Simulation summary

compound & symmetry & system & theory & remark & result \\
\hline
OsAl & Pm-3m & free-standing 0.45 nm diameter [111] nanowire, 6 atoms per repeat, as Al3Os3, 300 K, current along the wire & PBEsol + non-self-consistent spin-orbit coupling on rescaled r2SCAN geometries & not checked against measurements & ballistic electrical conductance for a chemical potential shift of -0.2 eV 3.56 G₀; ballistic electrical conductance for a chemical potential shift of -0.1 eV 3.97 G₀; ballistic electrical conductance for a chemical potential shift of +0.1 eV 3.99 G₀; ballistic electrical conductance for a chemical potential shift of +0.2 eV 3.82 G₀ \\
hydroxylated anatase TiO2(001), with 4.7 terminal OH per nm² & - & surface Ti atom (bonded to 5 O, and to F of the adsorbate; 1.7 Å below the adsorbate-free surface's top heavy atom; Ti-O 1.89 to 2.03 Å, Ti-adsorbate F 2.07 Å) beside intact adsorbed MoF6, coverage 0.78 per nm² & PBEsol ΔSCF on r2SCAN+rVV10 geometries & its lab check passed, but had no case like this; the real surface's full reconstruction is left out; at best metastable, as a reacted form is lower; less sure for a transition metal in a compound & XPS chemical shift of Ti 2p3/2 from the substrate component 0.28 eV \\